DFT results

At the r2SCAN meta-GGA level, Li4PdGaO6 (C2) shows a magnetic moment of 0.08 μB per atom. According to r2SCAN meta-GGA, monoclinic CaO4Y (Cm) has a magnetic moment of 0.00 μB per atom. According to r2SCAN meta-GGA, orthorhombic CoRh2Sc6 (Fmmm) has a magnetic moment of 0.35 μB per atom. According to r²SCAN+U, monoclinic Mn5(HPO4)2(PO4)2·4H2O (C2/c) has a magnetic moment of 0.13 μB per atom.